Simulation summary

According to rVV10, InSbS3 (space group C2/m) (+1% biaxial strain in the (100) plane) has an E$_{strain}$ of 1.441 meV per atom and a mean in-plane stress σ$_{∥}$ (positive = tensile) of 0.899 GPa.
At the DFT (r2SCAN) level, monoclinic barium bismuthate (space group C2/m, monoclinic) (-2% biaxial strain in the (001) plane) shows an E$_{strain}$ of 7.498 meV per atom and a mean in-plane stress σ$_{∥}$ (positive = tensile) of -3.696 GPa.
At the DFT-PBEsol level, Sc$_{2}$AlN$_{3}$ (space group P-3m1, trigonal) (-1% biaxial strain in the (0001) plane) shows an E$_{strain}$ of 3.573 meV per atom and a mean in-plane stress σ$_{∥}$ (positive = tensile) of -5.600 GPa.
At the r2SCAN-L level, Cu$_{2}$GeS$_{2}$Te (space group Imm2, orthorhombic) (+1% uniaxial strain along [010]) shows an E$_{strain}$ of -0.907 meV per atom and an applied uniaxial stress (σ > 0 for tension) of 0.840 GPa.
At the MACE-MPA-0 (machine-learned potential) level, cubic strontium ferrate(IV) (+1.5% uniaxial strain along [001]) shows an E$_{strain}$ of 1.502 meV per atom and an applied uniaxial stress (σ > 0 for tension) of 2.625 GPa.
At the DFT (r2SCAN) level, silver aluminium telluride (AgAlTe$_{2}$) (space group I-42d, tetragonal) (-1.6% uniaxial strain along [110]) shows an E$_{strain}$ of 1.188 meV per atom and an applied uniaxial stress (σ > 0 for tension) of -0.778 GPa.
According to DFT (r2SCAN), Cd$_{3}$Hg$_{2}$S$_{5}$ (space group R3m, rhombohedral) (-2% uniaxial strain along [0001]) has an E$_{strain}$ of 2.030 meV per atom and an applied uniaxial stress (σ > 0 for tension) of -1.251 GPa.
At the MS0 level, cuprite (copper(I) oxide) (+3% uniaxial strain along [110], other dimensions held) shows an E$_{strain}$ of 3.948 meV per atom and an applied uniaxial stress (σ > 0 for tension) of 4.709 GPa.
At the GFN1-xTB (tight binding) level, GeSi$_{3}$ (space group Cmcm, orthorhombic) (-1.5% biaxial strain in the (001) plane) shows an E$_{strain}$ of 5.138 meV per atom and a mean in-plane stress σ$_{∥}$ (positive = tensile) of -2.443 GPa.
At the DFT (r2SCAN) level, IrN2 (space group P21/c) (+1.2% biaxial strain in the (010) plane) shows an E$_{strain}$ of 7.379 meV per atom and a mean in-plane stress σ$_{∥}$ (positive = tensile) of 10.47 GPa.
At the DFT (r2SCAN) level, Ba$_{2}$BiNbO$_{6}$ (space group R-3, rhombohedral) (-1% biaxial strain in the (0001) plane) shows an E$_{strain}$ of 2.272 meV per atom and a mean in-plane stress σ$_{∥}$ (positive = tensile) of -2.296 GPa.
According to PET-MAD-S 1.6+D3(BJ) (machine-learned potential), Sc4Se3STe2 (space group C2) (-2% biaxial strain in the (010) plane) has an E$_{strain}$ of 8.692 meV per atom and a mean in-plane stress σ$_{∥}$ (positive = tensile) of -2.854 GPa.
According to AM05, CsRbCaCl$_{4}$ (space group I4mm, tetragonal) (-2.4% biaxial strain in the (001) plane) has an E$_{strain}$ of 5.662 meV per atom and a mean in-plane stress σ$_{∥}$ (positive = tensile) of -1.107 GPa.
At the DFT (r2SCAN) level, Fe$_{2}$Al$_{3}$Ga (space group C2, monoclinic) (+0.5% biaxial strain in the (001) plane) shows an E$_{strain}$ of 0.661 meV per atom and a mean in-plane stress σ$_{∥}$ (positive = tensile) of 1.662 GPa.
According to DFT (r2SCAN), MgZnSe$_{2}$ (space group P3m1, trigonal) (-3% uniaxial strain along [0001]) has an E$_{strain}$ of 5.573 meV per atom and an applied uniaxial stress (σ > 0 for tension) of -2.348 GPa.
According to MACE-MPA-0 (machine-learned potential), SnSi$_{7}$ (space group I-42m, tetragonal) (-3% biaxial strain in the (001) plane) has an E$_{strain}$ of 14.62 meV per atom and a mean in-plane stress σ$_{∥}$ (positive = tensile) of -3.450 GPa.
At the PET-OMAD-S (machine-learned potential) level, CaCuPtSi$_{2}$ (space group I-4m2, tetragonal) (+2.4% biaxial strain in the (001) plane, other dimensions held) shows an E$_{strain}$ of 12.78 meV per atom and a mean in-plane stress σ$_{∥}$ (positive = tensile) of 4.961 GPa.
According to DFT-PBEsol, ordered In<sub>0.25</sub>Ga<sub>0.25</sub>Al<sub>0.5</sub>N (space group R3m) (-1.2% biaxial strain in the (0001) plane) has an E$_{strain}$ of 4.550 meV per atom and a mean in-plane stress σ$_{∥}$ (positive = tensile) of -4.861 GPa.
According to SevenNet-0 (machine-learned potential), CdNiC$_{2}$O$_{6}$ (space group R-3, rhombohedral) (-1% biaxial strain in the (0001) plane) has an E$_{strain}$ of 1.273 meV per atom and a mean in-plane stress σ$_{∥}$ (positive = tensile) of -1.923 GPa.
According to PET-OMat-S (machine-learned potential), cadmium tin arsenide (CdSnAs$_{2}$) (space group P-4m2, tetragonal) (+2.4% biaxial strain in the (001) plane, other dimensions held) has an E$_{strain}$ of 9.378 meV per atom and a mean in-plane stress σ$_{∥}$ (positive = tensile) of 2.066 GPa.
At the SG4 level, 4H-germanium (-2.4% uniaxial strain along [11-20], other dimensions held) shows an E$_{strain}$ of 6.172 meV per atom and an applied uniaxial stress (σ > 0 for tension) of -3.580 GPa.
At the vdW-DF2 level, zinc-blende cadmium telluride (space group F-43m, cubic) (+1% biaxial strain in the (111) plane) shows an E$_{strain}$ of 0.984 meV per atom and a mean in-plane stress σ$_{∥}$ (positive = tensile) of 0.483 GPa.
At the PET-MAD-S 1.6 (machine-learned potential) level, α-Ti (space group P63/mmc) (+2% uniaxial strain along [0001], other dimensions held) shows an E$_{strain}$ of 3.919 meV per atom and an applied uniaxial stress (σ > 0 for tension) of 3.528 GPa.
At the PET-OMAD-S (machine-learned potential) level, stannite-type Cu$_{2}$HgGeS$_{4}$ (-1% biaxial strain in the (110) plane) shows an E$_{strain}$ of 1.501 meV per atom and a mean in-plane stress σ$_{∥}$ (positive = tensile) of -1.254 GPa.
According to HSE12s, In$_{8}$SnPb (space group C2/m, monoclinic) (-1.6% biaxial strain in the (010) plane) (remark: doubtful: the k-mesh, or the interpolation on it, may be too coarse) has an E$_{strain}$ of 2.458 meV per atom.
According to DFT-PBEsol, VCoSi (space group F-43m) (+1.6% biaxial strain in the (001) plane) has an E$_{strain}$ of 7.397 meV per atom and a mean in-plane stress σ$_{∥}$ (positive = tensile) of 5.745 GPa.
At the r2SCAN+SOC level, In2Al2SbAs3 (space group P-4m2) (-0.75% uniaxial strain along [001]) shows an E$_{strain}$ of 0.273 meV per atom and an applied uniaxial stress (σ > 0 for tension) of -0.425 GPa.
At the PET-OMat-S+D3(BJ) (machine-learned potential) level, orthorhombic antimony triselenide (-3% biaxial strain in the (100) plane) shows an E$_{strain}$ of 11.85 meV per atom and a mean in-plane stress σ$_{∥}$ (positive = tensile) of -2.457 GPa.
According to DFT-PBEsol, BaSr$_{3}$O$_{4}$ (space group Pm-3m, cubic) (+2% biaxial strain in the (001) plane, other dimensions held) has an E$_{strain}$ of 8.427 meV per atom and a mean in-plane stress σ$_{∥}$ (positive = tensile) of 3.767 GPa.
According to DFT (r2SCAN), Ca$_{2}$Hf$_{3}$O$_{8}$ (space group C2/m, monoclinic) (+2.25% shear strain between [100] and [010]) has an E$_{strain}$ of 0.757 meV per atom and a shear stress τ of 0.765 GPa.
At the DFT-PBEsol level, Ca$_{3}$Al$_{2}$Te$_{6}$ (space group R3, rhombohedral) (-3% biaxial strain in the (0001) plane, other dimensions held) shows an E$_{strain}$ of 11.98 meV per atom and a mean in-plane stress σ$_{∥}$ (positive = tensile) of -1.879 GPa.
According to DFT (LDA), ScGaAl2N4 (space group R3m) (+1.5% biaxial strain in the (0001) plane) has an E$_{strain}$ of 6.191 meV per atom and a mean in-plane stress σ$_{∥}$ (positive = tensile) of 5.840 GPa.